When CoNb₄Te₄ in Pbam, #55 is calculated with HSE06, the calculated band gap is 0.0 eV.